DFT results

## slab model of the orthorhombic Pca21 ZrO2 (001) surface (free-standing, 6 cation layers), c as the polar axis, biaxial strain of -1.5%, no adsorbates, positive and negative faces defined by the unrelaxed slab's polarization
r²SCAN+rVV10 results
remark: not checked against measurements; the film left that phase as it relaxed, and what it became depends on the search
out-of-plane distance between metal-ion layers 1 and 2, numbered from the positively poled face: 2.651 Å
out-of-plane distance between metal-ion layers 2 and 3, numbered from the positively poled face: 2.630 Å
out-of-plane distance between metal-ion layers 3 and 4, numbered from the positively poled face: 2.622 Å
out-of-plane distance between metal-ion layers 4 and 5, numbered from the positively poled face: 2.630 Å
out-of-plane distance between metal-ion layers 5 and 6, numbered from the positively poled face: 2.650 Å